Calculated properties

Ho2Al3Si2 (C2/m), (001) surface; r²SCAN; vacuum work function: 3.81 eV
(10-1)-oriented HgIn4Te3 surface (P2/c, no. 13); r²SCAN; vacuum work function: 4.30 eV
(101)-oriented ZrMoAl6 surface (P4/mmm, no. 123); r²SCAN; vacuum work function: 4.27 eV
Zr4AlC3 (P63/mmc), (10-10) surface; r²SCAN; vacuum work function: 3.33 eV
(211)-oriented CsCl-type ScCu surface; r2SCAN+rVV10; vacuum work function: 3.36 eV
TiVFe6 (P4/mmm), (112) surface; r²SCAN; vacuum work function: 4.74 eV
(131)-oriented Mn2CuAl3 surface (Cmmm, no. 65); r²SCAN; vacuum work function: 4.53 eV
(111)-oriented Fe5Ir surface (Cmmm, no. 65); r²SCAN; vacuum work function: 4.07 eV
(110)-oriented LuPd2Si surface (Pnma, no. 62); r²SCAN; vacuum work function: 4.26 eV
(201)-oriented YGa6 surface (P4/nbm, no. 125); r²SCAN; vacuum work function: 4.22 eV
(010)-oriented PbRhTe surface (P21/c, no. 14); r²SCAN; vacuum work function: 4.35 eV
Ta2Si (I4/mcm), (211) surface; r²SCAN; vacuum work function: 4.39 eV